[HSE06] tetragonal TiPbO3 (No. 99), Pt dopant on a Pb site (Pt(Pb)) (remark: a further charge may be stable; a charge may not be stable): highest stable charge = 4 e
[G₀W₀@r²SCAN + r²SCAN relaxation energies] beta-Si3N4 (P63/m), Nb on Si's site (remark: less sure for a partly filled d or f shell; a charge may not be stable; an unsure finite-size correction; the carriers may be the host's own; the host's gap may be too narrow; not converged with the cell's size; not checked against measurements): transition level above valence band (-3/-4) = 5.92 eV
[r²SCAN] Nb2N (No. 162), osmium impurity atoms dissolved, chemical-potential range limited by precipitation of the pure elements or by vacancies forming spontaneously, without other compounds as competing phases (remark: not checked against measurements): equilibrium activation energy of diffusion as an interstitial, from its most stable site (Nb-rich) = 4.69 eV, equilibrium activation energy of diffusion as an interstitial, from its most stable site (N-rich) = 6.27 eV
[HSE06] hexagonal GaN, N interstitial next to a Fe dopant on a Ga site (N(i)–Fe(Ga)), total spin moment of 4 μB in the +2 charge state and 3 μB in the +1 charge state (remark: may be a broken-symmetry spin state; such values missed their lab check): relaxation energy (charge +2, from the geometry of charge +1) = 0.82 eV, Huang Rhys factor (charge +2, from the geometry of charge +1) = 30, effective phonon energy (charge +2, along the +2/+1 configuration coordinate) = 24 meV, relaxation energy (charge +1, from the geometry of charge +2) = 1.17 eV, Huang Rhys factor (charge +1, from the geometry of charge +2) = 28, effective phonon energy (charge +1, along the +2/+1 configuration coordinate) = 38 meV
[r²SCAN+rVV10] bulk GaF3 (R-3c), etch reaction GaF3(s) + H2O(g) → GaF2(OH)(g) + HF(g): overall reaction energy per atom removed = 3.10 eV
[HSE06 on r²SCAN geometries] amorphous Ga-Zn oxide (Ga:Zn = 1:5), O atom (bonded to 4 Zn; 3.21 Å from the defect) at an O vacancy (charge 0; the missing O was bonded to 4 Zn; nearest metals Zn at 1.3 Å, Zn at 1.7 Å, Zn at 1.8 Å, Zn at 2.9 Å and Zn at 3.5 Å) (remark: such values missed their lab check; a learned potential made the glass): quadrupole coupling C_Q of ¹⁷O = 0.77 MHz
[HSE06-D3(BJ)//r²SCAN+rVV10] InN (0001) surface, 2×2, In adatoms, otherwise adsorbate-free, reaction Ga(C2H5)3(g) → Ga(C2H5)2* + C2H5* (dissociative adsorption; Ga(C2H5)2 goes to the In adatom and C2H5 to the In rest atom) at an adatom and the nearest rest atom (bare In and bare In), surface supercell of 1.30 nm² (remark: not checked against measurements): adsorption energy before reaction (negative if bound) = -1.67 eV, reaction energy (from the separated reactants to the product) = -1.73 eV
[r²SCAN] single-silanol α-cristobalite SiO2(101) (4.9 nm⁻²) dosed with 4.9 nm⁻² HCl, one impact of a neutral 50 eV Ar atom, incident along the normal, aimed at a point 0.1 Å from the highest Si atom, on a line that passes 1.42 Å from Cl 2.3 Å above the top and 0.07 Å from H 0.8 Å above the top, slab at 0 K, at the moment of the greatest force on the projectile (remark: not checked against measurements; one trajectory, not a mean): potential energy (relative to the slab at rest and the projectile far away) = 12.70 eV
[HSE06] interstitial O near the SiO2/Si0.75Ge0.25(110) interface, with Si0.75Ge0.25 strained to match Si, 1.8 Å inside the Si0.75Ge0.25 from interface no. 1, bonded to 2 Si for the 0 charge state, to 2 Si for the -2 charge state (remark: one site in one model; this method missed its lab check): isotropic Si-29 hyperfine coupling of the atom with the most spin (charge state -1) = -103.0 MHz
[RPBE] substitutional Co on the Rh site at the Σ3 (112)[1-10] symmetric tilt grain boundary of CsCl-type RhAl, 0.87 nm² per solute atom (remark: not checked against measurements): Rice-Wang change in the work of separation per solute atom (negative if embrittling) (solute at its most stable site on either fracture surface) = 0.04 eV
[DD-r²SCAN] monoclinic ZrO2, C in an interstitial position (C(i)), total magnetic moment 1 μB for q = -3 and 0 μB for q = -4, metastable configuration at q = -4 (remark: one charge is never the lowest (negative U); the same atoms are lower as another defect; such values missed their lab check): relaxation energy (charge -3, from the geometry of charge -4) = 1.51 eV, Huang Rhys factor (charge -3, from the geometry of charge -4) = 59, effective phonon energy (charge -3, along the -3/-4 configuration coordinate) = 22 meV, relaxation energy (charge -4, from the geometry of charge -3) = 1.20 eV, Huang Rhys factor (charge -4, from the geometry of charge -3) = 49, effective phonon energy (charge -4, along the -3/-4 configuration coordinate) = 20 meV
[rev-vdW-DF2] CH3CH(CH2)CH3-covered Al/Cu-terminated θ-CuAl2(101) surface, A = 1.41 nm² (remark: not checked against measurements): mean formation energy per adsorbate (0.7 per nm², against CH4(g) and H2(g)) = 2.02 eV, mean formation energy per adsorbate (1.4 per nm², against CH4(g) and H2(g)) = 2.01 eV, mean formation energy per adsorbate (2.1 per nm², against CH4(g) and H2(g)) = 1.99 eV, mean formation energy per adsorbate (2.8 per nm², against CH4(g) and H2(g)) = 1.98 eV, mean formation energy per adsorbate (3.6 per nm², against CH4(g) and H2(g)) = 1.98 eV, mean formation energy per adsorbate (4.3 per nm², against CH4(g) and H2(g)) = 1.99 eV
[PBEsol on r²SCAN geometries] TiN (No. 225), gallium impurity atoms dissolved, chemical-potential range limited by precipitation of the pure elements or by vacancies forming spontaneously, without other compounds as competing phases (remark: the same calculation in r2SCAN missed its lab check): equilibrium activation energy of diffusion by N vacancies, from its most stable site (Ti-rich) = 4.00 eV, equilibrium activation energy of diffusion by N vacancies, from its most stable site (N-rich) = 11.62 eV
[HSE06] MgO (No. 225), Ar hopping between interstitial positions, path: the lowest for long-range travel, charge 0 (remark: a rival form or path lies close; not checked against measurements): migration volume (positive if pressure raises the barrier) = 1.2 Å³, slope of the migration barrier with tensile biaxial strain in the (001) plane (minimum over orientations) = -403 meV/%, slope of the migration barrier with tensile biaxial strain in the (001) plane (maximum over orientations) = 175 meV/%, slope of the migration barrier with tensile strain under uniaxial stress along [110] (minimum over orientations) = -234 meV/%, slope of the migration barrier with tensile strain under uniaxial stress along [110] (maximum over orientations) = 83 meV/%
[HISS] interstitial H in the near-interface region of the HfO2/GaAs(110) system, 0.0 Å into the GaAs from interface 2, the lower (110) face of GaAs against HfO2, bonded to 1 H at charge +1, bonded to 1 Hf at charge -1 (remark: one site in one model; shallow levels aren't counted; the defect moves or rebonds away from this site): stable charge with the Fermi level at the VBM of GaAs = 1 e, stable charge with the Fermi level at the CBM of GaAs = -1 e
[r²SCAN molecular dynamics] 2×1-reconstructed Si0.5Ge0.5(100) with one H on each dimer atom, modified by adding O at 6.5 per nm², recoil ejection of SiO from the surface, SiO (bridging ligands included) given a 17.73 eV kick normal to and out of the surface, 1 Si-Ge, 2 Si-O and 1 O-Si bonds to the surface, Si lying 2.45 Å below the top atom, 1.22 nm² lateral cell, 0 K, one MD run: greatest force pulling the SiO back = 8.85 eV/Å, rise of the SiO at the greatest force = 0.79 Å, angle of its flight from the normal (as the SiO comes clear) = 30 degrees, kinetic energy of its lateral motion (as the SiO comes clear) = 0.38 eV, kinetic energy of its rotation and vibration (as the SiO comes clear) = 0.80 eV, kinetic energy of the slab (as the SiO comes clear) = 3.73 eV
[PBE0-D3(BJ) on r²SCAN+rVV10 geometries] a-CaMgSi2O6, reaction Ca-O + NH3 → Ca-NH2 + H-O of one molecule with one Ca-O bond, a single representative Ca–O bond, 2.36 Å, whose attacked Ca has 6 O nearest neighbours and whose leaving O has 1 Si, 1 Mg and 1 Ca at angles of 104° and 129° to it (remark: not checked against measurements; a learned potential made the glass; other bonds change too; the search is unsure in glasses with a metal): energy of the molecule beside the bond before it reacts (relative to the free gas and the empty glass) = -0.51 eV
[RPBE//r²SCAN+rVV10] hydroxylated (0001) surface of α-Al2O3 with a bridging OH density of 15.3 nm⁻², reaction O-WCl4* + H2O → O-WCl3(OH)* + HCl (co-reactant's ligand exchange; following O-H* + WCl5 → O-WCl4* + HCl; the grafted W is bonded to one O of the surface), surface supercell of 1.37 nm² (remark: not checked against measurements): adsorption energy before reaction (negative if bound) = -0.25 eV, reaction energy (from the separated reactants to the separated products) = 0.21 eV, reaction energy (from the separated reactants to the separated products, at the best site found) = 0.64 eV, reaction energy (from the separated reactants to the adsorbed products, before desorption) = 0.03 eV, desorption energy of the gaseous product = 0.19 eV
[optB88-vdW//rev-vdW-DF2] reaction Pt(CH3)2(cod)* → Pt(CH3)(cod)* + CH3* on Pt(111), cod: 1,5-cyclooctadiene (remark: the same calculation in rev-vdW-DF2 missed its lab check; it probably has a faster way to split): activation barrier from the adsorbed reactant = 0.64 eV, energy of the transition state relative to the gas-phase reactant = -1.55 eV
[PBEsol] Si-substituted ZnO in the rocksalt structure (cation-site occupancy: 4.17% Si, 4.17% compensating vacancies), fully relaxed Zn44Si2O48 supercell, one special quasi-random structure (remark: not checked against measurements): lattice constant a = 4.250 Å
[HSE06] ferroelectric orthorhombic HfO2, N dopant on an O site next to a F dopant on an O site (N(O)–F(O)), charge +1, spin 1/2, on the O site with 3 Hf at a mean 2.10 Å and the O site with 3 Hf at a mean 2.10 Å, about C1 symmetry, nucleus: O with 3 Hf at 2.03 to 2.15 Å, 2.81 Å from the atom with the most spin (remark: the electron may be partly the host's own): isotropic ¹⁷O hyperfine coupling a = -9.32 MHz, axial ¹⁷O hyperfine coupling b (A∥ = a + 2b) = -3.93 MHz, quadrupole coupling eQVzz/h of ¹⁷O = 1.92 MHz, field-gradient asymmetry η = 0.79, net spin on the atom (in its Voronoi cell) = 0.022 electrons, net s spin on the atom (in its PAW sphere) = 0.001 electrons
[r²SCAN + Landauer transport] the (33-62) twin boundary in WC-type WC (remark: this method missed its lab check on pure metals' clean boundaries): specific resistance = 13.3 fΩ m², mean electron reflection probability = 78.4 %, Landauer conductance per area = 0.05899 ×10¹⁵ S/m²
[B3LYP-D4/C-PCM] the second transition state in the aqueous cleavage of the Al-P bond of AlCl2(H2O)-PH2 (a cluster model of AlP) by acid hydrolysis with H3O⁺, 3 further explicit waters, etchant at 1 mol/L, hydrolysis; at this point: Al-P breaks (remark: the vibrations don't confirm a saddle): Al-P distance (bond to the leaving group) = 3.180 Å, magnitude of the imaginary frequency = 26 cm-1
[RPBE] OH on clean Cu(110), associative (non-dissociative) adsorption at 0.93 nm⁻²: shortest bond from adsorbate O to surface Cu = 1.98 Å
[RPBE on r²SCAN geometries] Ta2C (P-3m1), Sn on C's site (remark: not checked against measurements): solution energy (against bulk Sn and diamond) = 9.23 eV
[rev-vdW-DF2] SiH2I adsorbed on Si-terminated TaSi2(10-12) precovered with 6.5 I per nm², A = 1.53 nm² (remark: this method missed its lab check on clean surfaces; the surface itself rearranges; the layer rearranges into a higher form than its reference, and a lower one may exist; the search may have missed a lower arrangement of the layer): formation energy (against SiH4(g), HI(g) and H2(g)) = -0.30 eV, change in adsorption energy from the clean surface (positive if weaker) = 1.47 eV
[HISS] P vacancy point defect near the junction of GaAs(001) and In0.5Ga0.5P lattice-coherent with it in the plane, 3.5 Å deep in In0.5Ga0.5P from interface 1, site coordinated by 2 Ga and 2 In (remark: one site in one model; shallow levels aren't counted; includes a wider rearrangement of the stack): stable charge with the Fermi level at the VBM of GaAs = 1 e, stable charge with the Fermi level at the CBM of GaAs = -3 e
[ωB97M-V/SMD//B3LYP-D4 with 12 explicit outer waters and a learned potential's vibrations] aqueous conversion of [Ca(C2H4O7P2)(H2O)5]²⁻ (capped octahedral, singlet, ligand bound by 2 phosphoryl O, protonated at alcohol O) to [Ca(C2H4O7P2)(H2O)4]²⁻ (octahedral, singlet, ligand bound by 2 phosphoryl O, protonated at alcohol O), balanced by liquid water; ligand, in any protonation state: 1-hydroxyethane-1,1-diphosphonate (remark: not checked against measurements; unsure by about 10 kJ/mol): standard Gibbs energy change at 25 °C = 12.0 kJ/mol
[r²SCAN+rVV10] MnCl2(10-14) facet, reaction Mn* + N2H4(g) → Mn(N2H4)* at a top Mn atom (originally bonded to 5 Cl), cell area 1.58 nm² (remark: not checked against measurements): reaction energy of the ligand's uptake = -1.15 eV
[ωB97X-D3(BJ)] gas-phase ligand-exchange intermediate (reactants SnH2Cl2 + AlH3, products SnH3Cl + AlH2Cl), singlet state, after bond formation but before bond cleavage: entropy at 298 K and 1 bar relative to the separated reactants = -139.5 J/(mol K), Sn-Al distance (additional bond between the two reactants) = 3.18 Å, Sn-Al Mayer bond order (additional bond between the two reactants) = 0.15, total Hirshfeld charge on the first reactant's atoms = 0.13 e
[r²SCAN] TaN (No. 187), vacancy-mediated migration of Os, substitutional on the N site, paired with V_N (remark: not checked against measurements; may not be converged with the cell's size): solute-vacancy binding energy (positive if they attract) = 2.60 eV
[optB88-vdW//rev-vdW-DF2] atomic F adsorbed on Si-terminated tetragonal WSi2(112) precovered with 14.5 Si per nm², 1.24 nm² cell (remark: the same calculation in rev-vdW-DF2 missed its lab check on clean surfaces; the surface itself rearranges; the search may have missed a lower arrangement of the layer): adsorption energy (negative if bound) = -5.75 eV, change in adsorption energy from the clean surface (positive if weaker) = -0.12 eV